Calculations on the elementary step CHNH* → CH* + NH* on Ti5Si3(0001) with mixed Si/Ti termination with RPBE//rev-vdW-DF2 (remark: not checked against measurements; its magnetic state may differ from rev-vdW-DF2's; the program warned about an electronic state) yield a ΔE of reaction with adsorbates at infinite separation of -1.08 eV.
Calculations on the reaction cyclo[C(CH2CH2)CHCHCHCHCH]* → cyclo[C(CHCH2)CHCHCHCHCH]* + H* on Ru(10-15) with optB88-vdW//rev-vdW-DF2 (remark: not checked against measurements) yield a ΔE of reaction with adsorbates at infinite separation of -0.65 eV.
Calculations on the step in which adsorbed CH3C(O)2CHC(CH3)O and adsorbed O react to give adsorbed CH3C(O)2CHC(CH2)O and adsorbed OH on Mo(110) with rev-vdW-DF2 (remark: not checked against measurements) yield a ΔE of reaction with adsorbates at infinite separation of 0.59 eV.
Calculations on the reaction Si-O + NH3 → Si-NH2 + H-O of one molecule with one Si-O bond in carbon-doped oxide (SiCOH) with two CH3 for every three Si (amorphous Si27C18O45H54 model) (site-averaged over 3 representative bonds) with rev-vdW-DF2 on r2SCAN+rVV10 geometries (remark: the same calculation in r2SCAN+rVV10 missed its lab check on reaction energies; the glass is a bond-switching model) yield an energy change on reaction, starting from the free gas and the gas-free glass (negative when favoured) of 0.69 eV.
Calculations on the reaction Rh(CH2CHCH2)* → Rh(CH2CHCH)* + H* on Si-terminated MnP-type RhSi(011) (axes b < a < c) with r2SCAN+rVV10//rev-vdW-DF2 (remark: this method puts whole depositions too far uphill) yield a ΔE of reaction with adsorbates at infinite separation of 0.60 eV.
With RPBE//rev-vdW-DF2, we obtain for the reaction Al(EtCp)Cl* → AlCl* + (EtCp)* on Al-terminated RuAl(100) (remark: this method puts whole depositions too far uphill) a ΔE of reaction with adsorbates at infinite separation of 0.11 eV.
With r2SCAN+rVV10//rev-vdW-DF2, we obtain for the bond scission of adsorbed CH3CCH that gives CH3CC* and H* on cobalt (0001) (remark: not checked against measurements) a ΔE of reaction with adsorbates at infinite separation of 0.29 eV.
With rev-vdW-DF2, we obtain for the reaction Al(CH3CH(CH2)CH3)2(iPr-amd)* → Al(CH3CH(CH2)CH3)2* + iPr-amd* on Al/Ni-terminated NiAl(110) (iPr-amd: N,N'-diisopropylacetamidinate) (remark: this method puts whole depositions too far uphill) a ΔE of reaction with adsorbates at infinite separation of -0.31 eV.
With RPBE//rev-vdW-DF2, we obtain for the reaction Ti(NH)I* → Ti(NH)* + I* on N/Ti-terminated TiN(100) (remark: this method puts whole depositions too far uphill) a ΔE of reaction with adsorbates at infinite separation of 1.29 eV.
Calculations on the reaction AlH(CH3)Cl* → Al(CH3)Cl* + H* on Al/Sc-terminated Al3Sc(111) with optB88-vdW//rev-vdW-DF2 (remark: this method puts whole depositions too far uphill) yield a ΔE of reaction with adsorbates at infinite separation of -0.38 eV.
Calculations on the reaction RuO4 → RuO3* + O* at a full inhibitor layer of pyrrole (bound by pyrrole → C4H4N* + ½ H2; 4.0 per nm²), less one molecule per cell, on bare Cu(111) (1.48 nm² cell) with rev-vdW-DF2//r2SCAN+rVV10 (remark: not checked against measurements; a structure isn't fully relaxed) yield an energy of the adsorbed products relative to the separated reactants of -1.93 eV.
Calculations on the reaction H* + H* → H2(g) (recombinative desorption) at the two atoms of one dimer (Ge-H and Ge-H) on H-covered Si(001)-2×1, with its top layer of Ge (in-plane supercell area 2.36 nm²) with ωB97M-V//r2SCAN+rVV10 (remark: not checked against measurements) yield a reaction energy with products at infinite separation of 1.68 eV, a pre-desorption reaction energy (to adsorbed products) of 1.57 eV and an energy cost of desorbing the gaseous product from the surface of 0.11 eV.